Simulation summary

compound & symmetry & system & method & remark & result \\
\hline
fluorinated rutile GeO2(110), with 5.6 terminal F and 5.6 bridging F per nm² & - & recoil ejection of GeF from the surface, outward-normal kick to the whole GeF group incl. shared ligands, 4 Ge-O, 1 Ge-F and 1 F-Ge bonds to the surface, Ge 1.96 Å below the highest atom, 1.07 nm² cell, 0 K, one trajectory, 18.0 eV recoil & r2SCAN molecular dynamics & - & ΔE_pot(t = 101.33 fs) 12.14 eV \\
Ni(111) with an adatom & - & reaction Ni* + 2 Htfac(g) → Ni(tfac)2(g) + H2(g) (tfac = trifluoroacetylacetonate) at the added Ni atom (originally bonded to 3 Ni), 1.30 nm² cell & rev-vdW-DF2//r2SCAN+rVV10 & not checked against measurements; another spin state is close in energy & overall reaction energy per removed atom -0.64 eV \\
gallium(III) arsenide & - & complex formed by a Ga-on-As antisite defect and substitutional Si on the As site (Ga_As–Si_As), charge +1, spin 1, about Cs symmetry, nucleus: Ga with 3 As at 2.42 to 2.45 Å and 1 Ga at 2.55 Å, 2.55 Å from the atom with the most spin, mean of 2 alike & DD-PBE0 on HSE06 geometries & the ground state is unsure & net spin within the atom's Voronoi cell 0.163 electrons \\
P63mc phase of GaN incorporating 1.2×10²¹ F atoms per cm³ in place of 2.78% of its N atoms & - & neutral dopant superlattice, lattice fixed at the undoped r2SCAN value, Cs site, without SOC & LAK on r2SCAN geometries & not checked against measurements; another form is close in energy, and other methods may prefer it & computed mean energy of the in-gap impurity band above the valence band maximum 1.34 eV; computed lower edge of the impurity band (IB) in the bandgap relative to EV 0.99 eV; computed top of the impurity band in the band gap, measured from the valence band maximum 1.43 eV; occupancy of the in-gap impurity band 100 %; degree of localisation on F of the impurity band in the gap 9 %; degree of localisation of the in-gap impurity band on the atoms neighbouring F 40 % \\
amorphous mixed oxide of indium, gallium and zinc in the atomic proportions 1:3:2 & - & Zn atom (neighbours O at 2.03 and 2.11 Å; H at 1.58 Å; nearest metal Zn at 2.48 Å; 1.58 Å from the defect) at an O vacancy with one H 2.6 Å away (charge -1; as H on metal; the missing O was bonded to 1 Ga and 3 Zn; the metals nearest to the vacant site are Ga at 1.5 Å, Zn at 1.7 Å, Zn at 1.8 Å, Zn at 3.0 Å and Ga at 3.3 Å) & LAK ΔSCF on r2SCAN geometries & not checked against measurements; a learned potential made the glass; metals trap two of the electrons, and in HSE06 such forms are almost never as stable as charge +1; without the cell's charged background, about 0.2 eV higher per unit of positive charge & Zn 2p core-level binding energy shift relative to the Zn average in the defect-free film 0.38 eV \\
β-Si3N4 (0001) slab with 6.0 surface NH2 and 6.0 surface NH per square nanometer & - & etch step (*N)2(*NH)SiF + HF(g) + HF(g) → (*N)2SiF2···*NH2 + HF(g) (HF adding across the Si-N back bond (to *NH), with a second HF as the proton's relay), A = 1.50 nm² per surface cell & transition-state theory on HSE06-D3(BJ)//r2SCAN+rVV10 & r2SCAN+rVV10 missed its lab check on barriers; a higher saddle may lie on the way; the products lie above the transition state & log10 of the rate coefficient in s⁻¹ for crossing the activation barrier from the adsorbed state, 25 °C -8.1; log10 of the rate coefficient in s⁻¹ for crossing the activation barrier from the adsorbed state, 250 °C 0.6; log10 of the rate coefficient in s⁻¹ for crossing the activation barrier from the adsorbed state, 600 °C 5.2 \\
P_Cl in freestanding 1L ZrNCl (β phase) & - & - & hybrid DFT (HSE06) & such sites, shapes and spins missed their lab check & net magnetic moment from spin at q = +2 0.0 Bohr magnetons; shortest P–N bond length, charge state +2 1.76 Å; Bader partial charge on the P atom, cell charge +2 0.72 e; net magnetic moment from spin at q = +1 1 Bohr magnetons; shortest P–N bond length, charge state +1 1.78 Å; Bader partial charge on the P atom, cell charge +1 0.18 e \\
MoI4 adsorbed on Si-terminated Mo3Si(110) precovered with 17.7 Mo per nm² & - & 1.35 nm² cell & RPBE//rev-vdW-DF2 & the same calculation in rev-vdW-DF2 missed its lab check on clean surfaces; an adsorbed state may be short-lived; it may split as it lands & adsorption energy E_ads (negative = bound) -5.07 eV \\
gas-phase reaction Cu(acac)(PH3) → Cu(acac) + PH3 & - & acac: acetylacetonato & ωB97M-V//PBE0-D3(BJ) & this method missed its lab check & reaction free energy at 500 K and 1 bar 57 kJ mol⁻¹; reaction free energy at 700 K and 1 bar 28 kJ mol⁻¹ \\
OSG (SiCOH) with one methyl group per three Si atoms (modeled as Si30C10O55H30) & - & reaction Si-O + CH3OH → Si-OCH3 + H-O of one molecule with one Si-O bond, one bond chosen as representative, 1.6 Å long, coordination 4 O at the attacked Si and 2 Si at the leaving O, angle at that O 147° & transition-state theory on r2SCAN+rVV10 & not checked against measurements; the glass is a bond-switching model; may be several orders of magnitude too high; leaves out any barrier to the bond's final parting; no tunnelling or back reaction & base-10 logarithm of the unimolecular rate constant in s⁻¹ for reaction of the pre-reactive complex at 25 °C -21.4; log10(r/s⁻¹) for the per-bond rate r at 25 °C and an equilibrium gas pressure of 1 bar -24.1 \\
clean AlN(10-10) surface & - & ordered monolayer of the phosphonic acid C11H26NO3P (R-PO(OH)2 → RPO3H* + H*, R = 11-aminoundecyl, H* on a surface anion) & r2SCAN+rVV10 on rev-vdW-DF2 geometries & not checked against measurements; a small difference, which magnifies errors; at one density or more, protons moved, so the layer isn't quite the equation's product; at one density or more, the molecules pull a cation off the surface, and may etch it & differential reaction energy per molecule from 3.24 to 4.32 molecules/nm² (negative = favorable) -4.4 eV \\
Ge4SeS3 & #2 & substitutional Pb on the Ge site (Pb_Ge), ordered alloy, 2i site 3-fold coordinated by S, average bond length 2.44 Å, elemental reservoirs & rev-vdW-DF2 with HSE06 band edges & not checked against measurements & E_form (EF at midgap) -0.31 eV; most stable charge state with the Fermi level at midgap 0.00 e \\